Q: What does rSCAN give for Nb$_{2}$YLaO$_{8}$ in No. 5 (remark: doubtful: it includes the strain energy of another functional's geometry)?
A: The heat of formation is -3.39 eV per atom.

Task: estimate the PET-OMAD-S (machine-learned potential) result for Al$_{2}$CuRu in No. 123.
Answer: heat of formation -0.53 eV per atom